Ca3Hf3Cd2C2 in P-4m2, #115, +3% equibiaxial strain in (001) | r²SCAN | a-axis length 4.813 Å | unit cell dimension c 9.494 Å | crystal density 6.828 g/cc | nearest-neighbor distance averaged over all atoms 2.537 Å | minimum first-shell coordination distance d_min of C 2.167 Å | d_max from C to its first coordination shell 2.580 Å
HfMo2N3 in P-6m2, #187, +1.2% equibiaxial strain in (0001) | r²SCAN | a-axis length 2.968 Å | unit cell dimension c 16.96 Å | crystal density 10.58 g/cc | nearest-neighbor distance averaged over all atoms 2.216 Å | minimum first-shell coordination distance d_min of N 2.202 Å | d_max from N to its first coordination shell 2.256 Å
In2AlP2Sb in Imm2, #44, +0.75% equibiaxial strain in (100) | GGA-PBEsol | a-axis length 4.170 Å | b lattice parameter 4.265 Å | unit cell dimension c 18.00 Å | crystal density 4.567 g/cc | nearest-neighbor distance averaged over all atoms 2.533 Å | minimum first-shell coordination distance d_min of In 2.558 Å
Li8MgMn3Ni4 in P-43m, #215 | GGA-PBE | a-axis length 5.977 Å
zinc-blende ZnS in F-43m, -1% uniaxial strain along [111] | GGA-PBEsol | a-axis length 5.350 Å | crystal density 4.227 g/cc | nearest-neighbor distance averaged over all atoms 2.312 Å | minimum first-shell coordination distance d_min of Zn 2.312 Å | d_max from Zn to its first coordination shell 2.318 Å | mean transverse normal strain 0.248 % [measured: unstrained ZnS (cubic (c-ZnS), F-43m): a = 5.41 Å; unstrained ZnS (sphalerite, F-43m): density 4.088 g/cm³ (at STP)]
TaNb4N5 in P-6m2, #187, -1.2% equibiaxial strain in (11-20) | r²SCAN | a-axis length 2.929 Å | unit cell dimension c 14.22 Å | crystal density 9.686 g/cc | nearest-neighbor distance averaged over all atoms 2.205 Å | minimum first-shell coordination distance d_min of Ta 2.202 Å | d_max from Ta to its first coordination shell 2.217 Å
AlN | LDA | a-axis length 3.082 Å | unit cell dimension c 4.933 Å | crystal density 3.355 g/cc | nearest-neighbor distance averaged over all atoms 1.872 Å | minimum first-shell coordination distance d_min of Al 1.872 Å | d_max from Al to its first coordination shell 1.884 Å [measured: a = 3.11, c = 4.98 Å (wurtzite, 298 K, ultrafine powder, X-ray diffraction), density 3.3 g/cm³ (wurtzite, 298 K)]
TiTa2Co9 in P4/mmm, #123, at 10 GPa | GGA-PBEsol | a-axis length 3.528 Å | unit cell dimension c 10.56 Å | crystal density 11.88 g/cc | nearest-neighbor distance averaged over all atoms 2.477 Å | minimum first-shell coordination distance d_min of Ta 2.495 Å | d_max from Ta to its first coordination shell 2.515 Å
Al3NPAs in P3m1, #156, +1% equibiaxial strain in (0001) | GGA-PBEsol | a-axis length 3.697 Å | unit cell dimension c 9.062 Å | crystal density 3.109 g/cc | nearest-neighbor distance averaged over all atoms 2.160 Å | minimum first-shell coordination distance d_min of As 2.370 Å | d_max from As to its first coordination shell 2.436 Å
Mo2S3Se in Pmm2, +1.2% biaxial strain in the (010) plane | PBE+D3(BJ) | a-axis length 3.218 Å | b lattice parameter 12.22 Å | unit cell dimension c 5.569 Å | crystal density 5.567 g/cc | nearest-neighbor distance averaged over all atoms 2.427 Å | minimum first-shell coordination distance d_min of Mo 2.397 Å
In3Cu5O4 in Cm, #8, at 3 GPa | r²SCAN | a-axis length 5.849 Å | b lattice parameter 6.101 Å | unit cell dimension c 10.25 Å | crystal density 6.592 g/cc | nearest-neighbor distance averaged over all atoms 1.911 Å | minimum first-shell coordination distance d_min of Cu 1.783 Å
Pt2CoNi2Al5 in C2/m, #12, uniaxially strained by +1.6% along [010] | GGA-PBEsol | a-axis length 12.53 Å | b lattice parameter 4.174 Å | unit cell dimension c 5.107 Å | crystal density 9.094 g/cc | nearest-neighbor distance averaged over all atoms 2.479 Å | minimum first-shell coordination distance d_min of Al 2.441 Å